Compound	Symmetry	Case	Theory	Remark	Result
tetragonal Fe2Ge3	P-4c2	neutral Ge vacancy (V(Ge)) (5-fold site), periodic cell with 40 atoms	r²SCAN	doubtful	cell spin magnetic moment 4 μB; highest spin moment of any atom 2.030 μB
tetragonal Al2In3As5	I-4m2	Si replacing In (Si(In)) (site 2 of 2), on 1 of 9 sublattice sites	r²SCAN	-	a 4.174 Å; length of lattice vector c 29.63 Å; ⟨d_NN⟩ (dopant site, 4-fold coordination) 2.412 Å; relative change in volume per atom -1.092 %
rhombohedral CaS2O6	R3	nanosheet, 1L	rVV10	-	E_form -1.8 eV atom⁻¹
monoclinic Al2Sr3Ge4	C2/m	(110)-oriented surface, t_film = 3.9 Å	optB88-vdW	doubtful: it includes the strain energy of another functional's geometry	γ_surf 0.8 J m-2